| Formula | Symmetry | Case | Method | Remark | E_f [eV] |
|---|---|---|---|---|---|
| RhCo5Pt2 | I4/mmm, no. 139 | neutral point defect Vac(Pt), 32-site supercell, all Δμ = 0 relative to the elemental phases | GAM | doubtful: it includes the strain energy of another functional's geometry | 2.62 |
| TaW6Mo | Cmmm, no. 65 | neutral point defect Vac(Mo), 32-site supercell, all Δμ = 0 relative to the elemental phases | PET-OMAD-S (machine-learned potential) | - | 3.98 |
| Ba3Sr3AgZn2 | P31m, no. 157 | neutral point defect Sr(Ba), 27-site supercell, all Δμ = 0 relative to the elemental phases | r²SCAN | - | -0.08 |
| ordered AlAs0.25Sb0.75 | P3m1, no. 156 | neutral point defect Vac(Al) (site 4 of 4), 72-site supercell, all Δμ = 0 relative to the elemental phases | GGA-PBEsol | doubtful | 1.95 |
| AgI | P63mc | neutral I vacancy (site 2 of 2), 32-atom cell, I-rich | r²SCAN+D3(BJ)-ATM | doubtful: it includes the strain energy of another functional's geometry | 3.02 |
| Zr4NbN5 | R-3m, no. 166 | neutral point defect Nb(Zr) (site 1 of 2), 30-site supercell, all Δμ = 0 relative to the elemental phases | PET-OMat-S (machine-learned potential) | - | 1.57 |
| RaAlO6I | P312, no. 149 | neutral point defect O(i), 27-site supercell, all Δμ = 0 relative to the elemental phases | HSE | doubtful: it includes the strain energy of another functional's geometry | 3.21 |
| Fe6BGe2 | P-62m | neutral Fe-on-Ge antisite, 27-atom cell, from the pure elements | TM | doubtful: it includes the strain energy of another functional's geometry | 1.50 |
| Ba2GaSnP | P-1 | neutral Ba vacancy (3-fold site), 30-atom cell, from the pure elements | GGA-PBEsol | - | 4.27 |
| Mg3Cd3S2Se4 | Cm, no. 8 | neutral point defect S(Se) (site 2 of 4), 36-site supercell, all Δμ = 0 relative to the elemental phases | r²SCAN+rVV10 | - | -0.37 |
| Na2S2O7 | P-1, no. 2 | neutral point defect Vac(O) (site 7 of 7), 44-site supercell, all Δμ = 0 relative to the elemental phases | GGA-PBEsol | - | 2.42 |
| CrPt2 | Fmmm, no. 69 | neutral point defect B(i), 36-atom simulation cell, Cr-rich chemical potentials | r²SCAN+rVV10 | doubtful: it includes the strain energy of another functional's geometry | 0.60 |
| AuGa2Se4 | P-42m, no. 111 | neutral point defect Ga(i), 28-site supercell, all Δμ = 0 relative to the elemental phases | GGA-PBEsol | - | -1.51 |
| CaIrCoSi2 | I-4m2, no. 119 | neutral point defect Ca(Ir), 25-site supercell, all Δμ = 0 relative to the elemental phases | DFT-LDA | doubtful: it includes the strain energy of another functional's geometry | 3.92 |
| Y8As3Te4Se | R-3m, no. 166 | neutral point defect Vac(As), 32-site supercell, all Δμ = 0 relative to the elemental phases | DFT-LDA | doubtful: it includes the strain energy of another functional's geometry | 4.51 |
| BaZnIn6 | P4/mmm, no. 123 | neutral point defect Vac(In) (next to 3 In and 2 Zn), 32-site supercell, all Δμ = 0 relative to the elemental phases | GGA-PBEsol | - | 0.47 |
| Sc3TaNb2C6 | C2/m, no. 12 | neutral point defect Vac(C) (site 2 of 2), 36-site supercell, all Δμ = 0 relative to the elemental phases | r²SCAN | - | 0.90 |
| Hf6BGe2 | P31m, no. 157 | neutral point defect Vac(Hf) (14-fold site), 27-site supercell, all Δμ = 0 relative to the elemental phases | SCAN+rVV10 | doubtful: it includes the strain energy of another functional's geometry | 4.12 |
| TaTi4C5 | I4/m, no. 87 | neutral point defect Vac(C) (next to 2 Ta and 4 Ti), 30-site supercell, all Δμ = 0 relative to the elemental phases | r²SCAN+rVV10 | - | 1.07 |
| CrTi2ZrN4 | I4/mmm, no. 139 | neutral point defect Vac(Ti), 32-site supercell, all Δμ = 0 relative to the elemental phases | MACE-MPA-0 (machine-learned potential) | - | 3.06 |
| MgY2AlN | P4/mmm, no. 123 | neutral point defect Vac(Mg), 30-site supercell, all Δμ = 0 relative to the elemental phases | MACE-MPA-0 (machine-learned potential) | - | 1.89 |
| ordered Mg0.4Cd0.4Hg0.2Te | C2, no. 5 | neutral point defect Hg(Cd), 30-site supercell, all Δμ = 0 relative to the elemental phases | r²SCAN+D3(BJ)-ATM+SOC | doubtful: it includes the strain energy of another functional's geometry | 0.68 |
| VCr2Mn3 | P4/mmm, no. 123 | neutral point defect Mn(V), 24-site supercell, all Δμ = 0 relative to the elemental phases | GGA-PBEsol | - | 0.66 |
| Ca2Rh3Al | R-3m | neutral Al vacancy, 24-atom cell, from the pure elements | HSE | doubtful: it includes the strain energy of another functional's geometry | 3.38 |
| MgPt3 | Cmmm, no. 65 | neutral point defect Mg(Pt) (next to 2 Mg and 10 Pt), 32-atom simulation cell, Pt-rich chemical potentials | r²SCAN | - | 1.01 |
| TiSi7C8 | Cm | neutral Ti interstitial, 64-atom cell, from the pure elements | AM05 | doubtful: it includes the strain energy of another functional's geometry | 3.78 |
| Mg2PdAu4Zn | P4/mmm, no. 123 | neutral point defect Zn(Mg) (next to 8 Au and 4 Zn), 32-site supercell, all Δμ = 0 relative to the elemental phases | r²SCAN | - | 0.74 |
| Sr4BiBr5 | C2/m, no. 12 | neutral point defect H(i), 30-site supercell, all Δμ = 0 relative to the elemental phases | r²SCAN | doubtful | 0.97 |
| SrZnSb2 | I4/mmm | neutral Sr vacancy, 40-atom cell, from the pure elements | HSE | doubtful: it includes the strain energy of another functional's geometry | 3.55 |
| Mo3Si4 | I4/mmm, no. 139 | neutral point defect Si(Mo) (14-fold site), 35-atom simulation cell, Si-rich chemical potentials | HSE | doubtful: it includes the strain energy of another functional's geometry | 1.43 |
| Pb7S5Se2 | P-1, no. 2 | neutral point defect Pb(i), 28-site supercell, all Δμ = 0 relative to the elemental phases | DFT-LDA | doubtful: it includes the strain energy of another functional's geometry | 2.19 |
| TaAu5 | P4/mmm | neutral Au vacancy (site 2 of 3), 24-atom cell, Au-rich | GGA-PBEsol | - | 0.82 |